Relaxed structures from a DFT study of interstitial Li at the P core of the perfect 60° dislocation in InP (F-43m)

They can include metastable forms and reference structures, such as a clean host or a free molecule. Learned potentials proposed many of the starting structures, and made any amorphous part.

The defect in the dipole's cell (In288LiP288, charge -1), relaxed in r2SCAN:
577
Lattice="19.6787 -20.5315 -0.9592 23.5939 20.5315 0.4259 0 0 16.707" pbc="T T T"
P 23.927 -3.852 -0.063
In 19.053 -2.977 -0.065
In 26.342 -2.998 -0.057
P 16.702 -3.874 0.045
P 11.482 -0.822 -0.018
P 21.712 -7.261 0.119
P 29.091 -7.192 0.138
In 24.12 -6.412 0.089
P 31.577 -3.569 0.094
P 21.513 -17.539 0.208
In 23.968 -16.661 0.201
P 24.138 -14.096 0.222
In 26.585 -13.262 0.229
P 26.645 -10.677 0.191
In 21.781 -9.822 0.196
In 29.08 -9.803 0.219
In 16.906 -6.418 0.2
In 31.52 -6.221 0.196
In 12.069 -3.323 0.175
In 16.808 -16.69 0.267
P 16.954 -14.135 0.333
In 19.347 -13.247 0.259
P 19.38 -10.69 0.254
In 14.626 -9.862 0.393
P 14.551 -7.327 0.399
In 34.2 -2.896 0.415
P 12.246 -10.721 0.526
In 9.808 -6.66 0.622
P 42.141 -0.47 0.583
In 37.471 0.431 0.616
P 35.005 -0.416 0.694
P 7.396 -7.355 0.754
P 9.786 -4.167 0.762
P 38.004 2.953 0.769
In 5.355 -2.935 0.925
In 33.448 4.058 0.94
In 35.859 7.292 0.885
P 33.442 6.566 0.999
P 6.046 -0.451 1.141
In 1.315 0.462 1.103
P 31.092 3.176 1.07
In 31.01 10.661 1.1
In 8.569 0.386 1.169
P 9.218 2.889 1.201
In 28.658 7.339 1.173
P 28.614 9.863 1.204
In 11.796 3.617 1.3
P 11.78 6.255 1.269
P 26.309 6.418 1.303
In 14.195 7.215 1.327
P 14.212 9.825 1.262
P 21.488 9.808 1.343
In 16.647 10.674 1.328
In 23.884 10.689 1.306
P 23.953 13.245 1.344
P 16.729 13.256 1.33
In 26.345 14.146 1.293
In 26.449 3.873 1.356
P 19.119 6.383 1.387
In 21.522 7.246 1.372
In 19.174 14.093 1.368
P 19.411 16.654 1.437
P 26.549 16.696 1.393
In 21.863 17.542 1.437
P 16.86 2.95 1.458
P 24.109 2.953 1.471
In 19.272 3.819 1.479
P 14.857 -0.53 1.552
In 17.247 0.401 1.644
P 22.16 -0.468 1.726
P 29.316 -0.425 1.714
In 24.528 0.42 1.713
P 20.277 -3.855 2.039
In 22.663 -2.995 2
In 31.424 0.843 2.01
P 27.673 -3.806 2.065
In 15.479 -3.001 2.107
In 30.122 -2.905 2.122
P 25.375 -7.249 2.189
In 20.491 -6.407 2.201
In 27.799 -6.381 2.209
Li 12.011 -1.417 2.222
P 17.935 -17.579 2.347
In 20.352 -16.667 2.302
P 20.525 -14.108 2.341
In 22.942 -13.238 2.31
P 22.993 -10.672 2.285
P 30.28 -10.723 2.322
In 18.193 -9.828 2.346
In 25.416 -9.823 2.272
P 18.109 -7.279 2.284
P 32.733 -7.163 2.309
In 15.809 -13.248 2.431
P 13.162 -3.925 2.437
P 15.813 -10.708 2.464
In 13.337 -6.473 2.484
In 35.204 -6.386 2.456
P 35.399 -3.809 2.51
In 11.051 -9.923 2.631
In 37.911 -3.002 2.57
P 11.004 -7.411 2.7
P 38.565 -0.491 2.697
In 41.014 0.422 2.677
In 34.05 0.676 2.822
In 6.29 -6.448 2.865
In 8.805 -3.185 2.907
In 36.95 3.912 2.87
P 6.4 -3.909 2.983
P 34.557 3.16 3.006
P 37.015 6.441 2.959
In 32.259 7.366 3.104
P 2.448 -0.432 3.188
In 4.911 0.465 3.219
P 5.476 2.991 3.248
In 29.918 4.039 3.171
P 29.869 6.549 3.249
P 32.22 9.88 3.173
P 9.564 -0.732 3.299
In 7.986 3.795 3.282
P 8.107 6.377 3.284
In 10.57 7.192 3.341
In 13.01 10.748 3.336
In 27.447 10.721 3.306
P 13.16 2.903 3.437
P 27.645 3.009 3.449
P 15.465 6.388 3.436
In 25.116 7.279 3.395
P 17.869 9.815 3.423
P 25.07 9.829 3.387
In 20.288 10.668 3.433
P 27.487 13.261 3.368
In 22.782 14.112 3.441
In 15.593 3.815 3.521
In 22.903 3.837 3.547
P 22.738 6.392 3.463
In 17.889 7.244 3.467
P 20.368 13.232 3.453
P 23.017 16.667 3.517
In 25.432 17.586 3.492
In 13.701 0.399 3.644
P 20.522 2.963 3.586
P 18.535 -0.46 3.769
P 25.76 -0.475 3.834
In 20.917 0.421 3.778
In 28.08 0.496 3.766
P 23.927 -3.852 4.111
In 19.047 -2.978 4.102
In 26.342 -2.997 4.119
P 16.699 -3.885 4.198
P 21.713 -7.262 4.294
P 29.091 -7.191 4.315
In 24.121 -6.412 4.265
P 31.577 -3.569 4.271
P 21.514 -17.539 4.384
In 16.808 -16.69 4.443
In 23.969 -16.662 4.379
P 24.139 -14.096 4.398
In 26.585 -13.261 4.408
In 19.348 -13.247 4.434
P 19.381 -10.69 4.429
P 26.645 -10.676 4.368
In 21.782 -9.823 4.372
In 29.08 -9.801 4.397
In 16.908 -6.427 4.37
In 31.52 -6.22 4.373
P 16.954 -14.135 4.507
P 14.545 -7.316 4.549
P 11.484 -0.652 4.464
In 14.622 -9.853 4.553
In 34.2 -2.895 4.591
P 12.246 -10.719 4.704
In 12.064 -3.149 4.672
In 9.821 -6.638 4.815
P 42.142 -0.471 4.758
In 37.47 0.431 4.792
P 7.408 -7.341 4.937
P 35.004 -0.415 4.871
P 38.004 2.953 4.945
P 9.793 -4.145 4.982
In 5.369 -2.94 5.093
In 33.449 4.059 5.117
In 35.86 7.294 5.062
P 31.092 3.176 5.247
P 33.442 6.567 5.176
P 6.042 -0.45 5.31
In 8.551 0.396 5.349
In 1.315 0.462 5.28
In 31.016 10.673 5.278
P 9.216 2.897 5.375
P 11.775 6.27 5.449
In 28.661 7.345 5.35
P 14.212 9.828 5.441
P 28.62 9.869 5.381
In 11.793 3.638 5.5
In 26.451 3.876 5.532
P 26.312 6.421 5.479
In 14.195 7.218 5.511
In 21.528 7.253 5.549
P 21.492 9.813 5.52
In 16.648 10.676 5.507
In 23.887 10.692 5.483
P 23.956 13.248 5.52
P 16.729 13.257 5.507
In 19.174 14.093 5.545
In 26.348 14.148 5.47
P 16.877 2.963 5.639
P 24.111 2.955 5.647
P 19.125 6.393 5.565
P 19.41 16.654 5.613
P 26.558 16.697 5.563
In 21.863 17.541 5.613
P 14.965 -0.539 5.748
In 19.285 3.832 5.659
In 17.314 0.424 5.838
P 22.16 -0.466 5.9
P 29.316 -0.424 5.89
In 24.529 0.421 5.888
P 20.275 -3.855 6.207
P 27.673 -3.805 6.241
In 22.661 -2.994 6.173
In 31.425 0.843 6.19
In 15.53 -3.022 6.287
In 30.123 -2.905 6.299
In 25.417 -9.823 6.449
P 25.375 -7.249 6.365
In 20.491 -6.406 6.374
In 27.799 -6.381 6.385
P 17.937 -17.581 6.52
In 20.353 -16.667 6.478
P 20.525 -14.108 6.516
In 22.943 -13.238 6.487
P 22.994 -10.673 6.461
P 30.279 -10.719 6.501
In 18.192 -9.83 6.52
P 18.109 -7.281 6.458
P 32.732 -7.162 6.486
In 15.807 -13.244 6.602
P 15.809 -10.703 6.629
In 35.204 -6.386 6.633
In 13.372 -6.519 6.671
P 13.26 -3.995 6.695
P 35.399 -3.809 6.687
In 37.91 -3.003 6.746
In 11.051 -9.923 6.81
P 11.019 -7.414 6.881
P 38.565 -0.492 6.873
In 41.014 0.42 6.853
In 6.284 -6.448 7.046
In 34.051 0.677 6.999
In 36.951 3.913 7.046
In 8.768 -3.174 7.102
P 37.015 6.442 7.135
P 6.373 -3.913 7.169
P 34.557 3.161 7.183
In 29.918 4.039 7.347
In 32.259 7.366 7.281
P 32.22 9.88 7.35
P 9.538 -0.738 7.449
P 2.45 -0.432 7.363
In 4.915 0.461 7.4
P 5.476 2.989 7.425
P 29.87 6.55 7.425
In 7.985 3.795 7.461
P 8.106 6.378 7.461
In 10.568 7.197 7.524
In 13.009 10.75 7.515
In 27.447 10.721 7.483
P 27.483 13.258 7.546
P 13.149 2.849 7.595
P 27.645 3.01 7.626
P 15.459 6.369 7.612
P 22.741 6.394 7.64
In 17.881 7.236 7.645
In 25.117 7.28 7.573
P 17.866 9.81 7.6
P 25.07 9.829 7.564
In 20.285 10.666 7.61
P 20.368 13.231 7.629
In 22.782 14.112 7.617
In 13.572 0.281 7.696
In 15.569 3.788 7.696
In 22.907 3.84 7.725
P 23.02 16.667 7.692
In 25.438 17.585 7.663
P 20.528 2.966 7.765
In 28.08 0.497 7.942
P 18.562 -0.459 7.961
P 25.76 -0.474 8.01
In 20.936 0.425 7.963
P 23.928 -3.851 8.284
In 19.07 -2.979 8.285
In 26.343 -2.996 8.294
In 24.121 -6.411 8.44
P 16.728 -3.888 8.392
P 31.576 -3.568 8.448
P 26.643 -10.676 8.546
In 21.782 -9.823 8.547
P 21.714 -7.262 8.468
P 29.09 -7.19 8.493
P 21.513 -17.539 8.562
In 16.809 -16.693 8.617
In 23.969 -16.663 8.556
P 24.137 -14.097 8.576
In 26.584 -13.262 8.586
In 19.348 -13.249 8.61
P 19.382 -10.692 8.603
In 29.078 -9.8 8.576
In 16.918 -6.429 8.551
In 31.519 -6.22 8.551
P 11.423 -0.655 8.604
P 16.956 -14.139 8.676
In 14.631 -9.873 8.736
P 14.566 -7.343 8.741
In 12.065 -3.103 8.78
In 34.2 -2.896 8.769
P 12.248 -10.722 8.881
P 42.142 -0.471 8.935
In 9.825 -6.629 8.987
P 35.005 -0.416 9.047
In 37.471 0.43 8.969
P 7.412 -7.341 9.113
P 9.808 -4.141 9.147
P 38.004 2.951 9.12
In 35.859 7.292 9.239
In 5.352 -2.937 9.277
In 33.448 4.058 9.293
P 31.092 3.176 9.423
P 33.442 6.566 9.353
P 6.04 -0.454 9.491
In 8.566 0.383 9.504
In 1.316 0.461 9.455
In 28.662 7.345 9.527
In 31.017 10.674 9.455
P 9.214 2.891 9.551
P 11.776 6.255 9.621
P 14.211 9.823 9.617
P 28.621 9.87 9.558
In 26.344 14.146 9.647
In 11.794 3.615 9.655
In 26.452 3.877 9.71
P 19.121 6.387 9.741
P 26.313 6.422 9.657
In 14.192 7.212 9.684
In 21.524 7.25 9.725
P 21.489 9.81 9.697
In 16.646 10.673 9.683
In 23.885 10.69 9.659
P 23.952 13.246 9.697
P 16.728 13.255 9.684
In 19.173 14.093 9.72
P 26.546 16.695 9.743
P 16.87 2.954 9.811
P 24.113 2.956 9.825
In 19.276 3.825 9.834
P 19.41 16.654 9.789
In 21.863 17.542 9.787
P 14.939 -0.555 9.866
In 17.282 0.41 10.002
P 22.172 -0.466 10.083
P 29.313 -0.424 10.068
In 24.537 0.424 10.068
P 20.293 -3.857 10.388
P 27.67 -3.804 10.419
In 22.674 -2.994 10.353
In 31.424 0.842 10.36
P 25.373 -7.248 10.543
In 15.514 -3.012 10.458
In 30.121 -2.905 10.476
P 22.99 -10.672 10.64
In 25.415 -9.823 10.627
P 18.12 -7.287 10.636
In 20.499 -6.408 10.552
In 27.797 -6.38 10.563
P 17.934 -17.578 10.7
In 20.351 -16.667 10.656
P 20.523 -14.107 10.695
In 22.941 -13.238 10.665
P 30.279 -10.726 10.677
In 18.198 -9.835 10.697
P 32.732 -7.164 10.662
In 15.814 -13.265 10.777
P 15.823 -10.73 10.801
In 13.367 -6.512 10.835
In 35.204 -6.387 10.81
P 13.24 -3.991 10.823
P 35.399 -3.81 10.864
In 37.912 -3.003 10.923
In 11.051 -9.924 10.986
In 41.015 0.422 11.031
P 11.017 -7.415 11.055
P 38.567 -0.492 11.05
In 6.284 -6.45 11.219
In 34.05 0.675 11.175
In 36.95 3.908 11.222
P 6.375 -3.916 11.342
In 8.773 -3.181 11.262
P 37.016 6.436 11.31
P 34.557 3.158 11.359
P 2.446 -0.433 11.541
In 29.918 4.038 11.524
In 32.259 7.365 11.457
P 32.22 9.878 11.526
P 9.533 -0.742 11.619
In 4.911 0.459 11.573
P 5.474 2.986 11.602
In 7.986 3.787 11.634
P 8.106 6.372 11.639
P 29.869 6.548 11.602
In 10.57 7.188 11.695
In 25.115 7.279 11.749
P 25.068 9.828 11.741
In 13.008 10.746 11.69
In 27.445 10.719 11.659
P 27.482 13.257 11.722
In 13.561 0.262 11.82
P 13.146 2.837 11.762
P 27.645 3.01 11.803
P 15.456 6.364 11.787
P 22.738 6.392 11.816
In 17.878 7.233 11.82
P 17.864 9.807 11.776
In 20.283 10.664 11.786
P 20.364 13.228 11.806
In 22.778 14.11 11.793
In 25.425 17.586 11.841
P 20.524 2.964 11.94
In 15.563 3.781 11.866
In 22.903 3.838 11.901
P 23.011 16.665 11.869
P 18.557 -0.463 12.124
In 20.929 0.424 12.136
In 28.081 0.496 12.121
P 25.76 -0.474 12.192
P 23.928 -3.85 12.469
In 19.071 -2.98 12.454
In 26.343 -2.996 12.475
In 24.121 -6.411 12.62
P 16.732 -3.893 12.552
P 31.576 -3.569 12.624
P 21.513 -17.539 12.739
In 23.969 -16.663 12.732
P 26.644 -10.678 12.722
In 21.781 -9.821 12.727
P 21.712 -7.261 12.651
P 29.09 -7.192 12.669
In 16.922 -6.432 12.724
In 31.519 -6.221 12.727
In 16.808 -16.691 12.798
P 24.138 -14.097 12.753
In 26.585 -13.264 12.761
In 19.346 -13.247 12.79
P 19.38 -10.689 12.787
In 29.079 -9.804 12.751
P 11.419 -0.657 12.771
P 16.953 -14.136 12.864
In 14.639 -9.904 12.898
P 14.581 -7.381 12.88
In 12.063 -3.108 12.906
In 34.2 -2.895 12.945
P 12.248 -10.73 13.054
P 42.142 -0.471 13.114
In 37.471 0.43 13.146
In 9.824 -6.628 13.158
P 35.004 -0.416 13.224
P 7.411 -7.342 13.287
P 9.807 -4.139 13.321
P 38.004 2.952 13.299
In 5.343 -2.939 13.443
In 35.858 7.285 13.414
In 33.447 4.054 13.469
P 33.44 6.561 13.528
In 1.317 0.46 13.634
P 31.091 3.172 13.599
In 31.015 10.673 13.629
P 6.034 -0.458 13.667
In 8.558 0.369 13.67
P 9.21 2.878 13.728
In 28.66 7.343 13.704
P 28.619 9.868 13.734
In 11.787 3.606 13.816
P 11.775 6.248 13.796
P 26.311 6.42 13.833
P 14.21 9.82 13.793
In 23.882 10.689 13.835
In 26.339 14.145 13.821
In 26.449 3.875 13.886
P 19.119 6.385 13.917
In 14.191 7.208 13.857
In 21.522 7.247 13.902
P 21.487 9.808 13.873
In 16.645 10.671 13.859
P 23.949 13.244 13.873
P 16.728 13.254 13.861
In 19.173 14.092 13.898
P 26.538 16.694 13.917
P 14.942 -0.561 14.025
P 16.865 2.95 13.985
P 24.109 2.954 14.001
In 19.272 3.823 14.008
P 19.41 16.653 13.967
In 21.863 17.541 13.968
P 29.315 -0.426 14.246
In 17.283 0.405 14.165
In 24.527 0.421 14.246
P 22.158 -0.467 14.263
In 22.663 -2.994 14.533
In 31.424 0.84 14.544
P 20.277 -3.853 14.573
P 27.673 -3.806 14.597
In 15.547 -3.004 14.623
P 25.374 -7.249 14.72
In 20.491 -6.404 14.733
In 27.799 -6.382 14.739
In 30.123 -2.906 14.653
In 20.352 -16.667 14.833
In 22.941 -13.238 14.841
P 22.992 -10.672 14.816
In 25.416 -9.823 14.802
P 18.109 -7.278 14.822
P 32.732 -7.165 14.839
P 17.935 -17.579 14.878
P 20.524 -14.108 14.872
P 30.28 -10.728 14.853
In 18.191 -9.828 14.879
P 13.306 -4.095 14.87
In 15.809 -13.248 14.964
P 15.81 -10.708 14.998
In 13.388 -6.605 14.979
In 35.203 -6.387 14.986
P 35.399 -3.81 15.04
In 37.911 -3.003 15.1
In 11.045 -9.937 15.158
P 11.014 -7.429 15.224
P 38.566 -0.492 15.227
In 41.014 0.421 15.208
In 6.274 -6.461 15.39
In 8.732 -3.2 15.421
In 34.051 0.676 15.353
In 36.95 3.911 15.4
P 6.343 -3.926 15.516
P 34.557 3.16 15.537
P 37.015 6.44 15.489
In 32.256 7.359 15.633
P 2.45 -0.433 15.72
In 29.917 4.035 15.699
P 32.215 9.871 15.701
P 9.483 -0.761 15.813
In 4.915 0.461 15.751
P 5.475 2.988 15.779
In 7.987 3.786 15.808
P 8.107 6.37 15.815
P 29.866 6.545 15.778
In 27.441 10.714 15.834
P 13.14 2.853 15.941
In 10.571 7.185 15.87
In 25.113 7.275 15.925
P 25.065 9.824 15.917
In 13.008 10.746 15.865
P 27.473 13.251 15.896
In 13.614 0.312 15.986
P 27.643 3.007 15.979
In 15.569 3.786 16.043
P 15.456 6.366 15.963
P 22.736 6.389 15.992
In 17.879 7.233 15.997
P 17.865 9.807 15.953
In 20.284 10.664 15.963
P 20.366 13.229 15.983
In 22.78 14.11 15.971
P 23.017 16.666 16.048
In 25.434 17.585 16.022
P 20.519 2.961 16.115
In 22.9 3.834 16.078
P 18.531 -0.461 16.308
In 20.912 0.421 16.317
In 28.079 0.494 16.297
P 25.759 -0.476 16.366
